First-principles data

A neutral Sc vacancy in Sc5Se6 (space group C2/m) (site 4h at 0 0.16 0.5, Sc-rich) was studied in r2SCAN meta-GGA, where its energy of formation with atoms fixed at their unrelaxed positions equals 1.58 eV and its ΔM_tot equals 0.0 μB.
Within r2SCAN meta-GGA, a neutral aluminum vacancy (VAl) in MnAl12 (space group #204) (Al-rich conditions) is found to have an energy of formation with atoms fixed at their unrelaxed positions of 1.43 eV and a ΔM_tot of 0.1 μB.
A neutral strontium vacancy (VSr) in SrNi4Sn2 (space group #140) (Sr-rich conditions) was studied in r2SCAN meta-GGA, where its energy of formation with atoms fixed at their unrelaxed positions equals 2.87 eV and its ΔM_tot equals 0.0 μB.
Within r2SCAN meta-GGA, a neutral yttrium vacancy (VY) in Y3Ni13B2 (space group #191) (Wyckoff position 1a at (0, 0, 0), Y-rich limit) is found to have an energy of formation with atoms fixed at their unrelaxed positions of 4.13 eV and a ΔM_tot of 0.0 μB.
Within r2SCAN+rVV10, a neutral tellurium vacancy (VTe) in Pt2Te3 (space group #166) (Te-rich growth conditions, 6c site at fractional coordinates (0, 0, 0.36)) is found to have an energy of formation with atoms fixed at their unrelaxed positions of 2.33 eV and a ΔM_tot of 0.0 μB.
Within r2SCAN meta-GGA, a neutral germanium vacancy (VGe) in TbSnGe (space group #63) (Ge-rich conditions) is found to have an energy of formation with atoms fixed at their unrelaxed positions of 1.94 eV.
A neutral oxygen vacancy (VO) in monoclinic lanthanum oxyorthosilicate (in the oxygen-rich limit, 4e position at fractional coordinates 0.23, 0.25, 0.3) was studied in r2SCAN meta-GGA, where its energy of formation with atoms fixed at their unrelaxed positions equals 6.44 eV and its ΔM_tot equals 0.0 μB.
A neutral scandium vacancy (VSc) in spinel magnesium scandium sulfide (Sc-rich conditions) was studied in r2SCAN meta-GGA, where its energy of formation with atoms fixed at their unrelaxed positions equals 10.20 eV and its ΔM_tot equals 1 μB.
A neutral oxygen vacancy (VO) in calcium pyroborate (Ca2B2O5) (space group #14) (in the oxygen-rich limit, 4e position at fractional coordinates 0.47, 0.55, 0.6) was studied in r2SCAN meta-GGA, where its energy of formation with atoms fixed at their unrelaxed positions equals 6.97 eV and its ΔM_tot equals 0.0 μB.
Within r2SCAN meta-GGA, a neutral gallium vacancy (VGa) in Zr6CoGa2 (space group #189) (Ga-rich conditions) is found to have an energy of formation with atoms fixed at their unrelaxed positions of 3.41 eV and a ΔM_tot of -3.3 μB.
Within r2SCAN meta-GGA, a neutral titanium vacancy (VTi) in ScTi2N2 (space group #71) (Ti-rich conditions) is found to have an energy of formation with atoms fixed at their unrelaxed positions of 4.07 eV and a ΔM_tot of 0.0 μB.
Within r2SCAN meta-GGA, a neutral Ni vacancy in Ni2Ga3 (space group P-3m1) (Ni-rich) is found to have an energy of formation with atoms fixed at their unrelaxed positions of 1.36 eV and a ΔM_tot of 0.0 μB.
Within r2SCAN meta-GGA, a neutral silver vacancy (VAg) in La3AgSnS7 (space group #173) (Ag-rich conditions) is found to have an energy of formation with atoms fixed at their unrelaxed positions of 1.67 eV.
A neutral lithium vacancy (VLi) in Li2Ta4O11 (space group #167) (Li-rich conditions) was studied in r2SCAN meta-GGA, where its energy of formation with atoms fixed at their unrelaxed positions equals 5.58 eV.
Within r2SCAN+rVV10, a neutral calcium vacancy (VCa) in Ca5As3 (space group #193) (4d site at (1/3, 2/3, 0), Ca-rich limit) is found to have an energy of formation with atoms fixed at their unrelaxed positions of 2.84 eV and a ΔM_tot of -1.7 μB.
Within r2SCAN+rVV10, a neutral molybdenum vacancy (VMo) in WMo3Se8 (space group #187) (1b site (0, 0, 0.5), under Mo-rich conditions) is found to have an energy of formation with atoms fixed at their unrelaxed positions of 6.13 eV.